| Crystal | Symmetry | Theory | K_0 [GPa] | measured |
|---|---|---|---|---|
| CaNi4Si2 | I4/mcm, #140 | PBEsol | 155 | - |
| Mo3Ta3V2 | Immm, #71 | SevenNet-0 (machine-learned potential) | 214 | - |
| Co5FeMn2Ni12 | Pm, #6 | MEAM (force field) | 192 | - |
| Be3STe3Zn | R3m, #160 | PBEsol | 64 | - |
| Ba3SrSi8 | P-3m1 | PBEsol | 56 | - |
| Mo2Ni11PdZn2 | I4/mmm | PET-OMat-S (machine-learned potential) | 192 | - |
| MoTa6W5 | Immm, #71 | PBEsol | 261 | - |
| Co5Ir2Ru3 | P3m1, #156 | SevenNet-0 (machine-learned potential) | 287 | - |
| GeLa2Ni3 | P-6m2, #187 | PET-OMat-S (machine-learned potential) | 88 | - |
| Cu2Pd7 | C2/m, #12 | PBEsol | 196 | - |
| KYTe4 | P4/nbm | PET-OMat-S (machine-learned potential) | 26 | - |
| Ag2MgSe2SnTe2 | Fmm2, #42 | SevenNet-l3i5 (machine-learned potential) | 39 | - |
| NiO6Sr2U | Fm-3m, #225 | r2SCAN | 135 | - |
| CaSiO3 | Cmcm | rigid-ion Morse (force field) | 211 | CaSiO3 (perovskite, Pm-3m): bulk modulus 236 GPa (X-ray diffraction compression) |
| AlAuLiSc | F-43m, #216 | PBEsol | 100 | - |
| Ba2Ge2Mg6Si | Amm2, #38 | SevenNet-l3i5 (machine-learned potential) | 36 | - |